Computed values

r²SCAN on HSE06 geometries run on GaAs (gallium arsenide), complex of Se at the As position and a Ga-site vacancy (Se_As–V_Ga), charge -1, spin 1/2, about Cs symmetry, nucleus: Se with 3 Ga at 2.48 Å, part of the defect, 3.8 Å from the atom with the most spin (remark: probably depends on the cell's size; the isotropic part lacks core polarization; in a test radical the isotropic part was over 25% off the all-electron value) finished: Fermi contact hyperfine parameter a of ⁷⁷Se = -0.43 MHz, ⁷⁷Se dipolar hyperfine constant T (A∥ = A_iso + 2T) = 2.74 MHz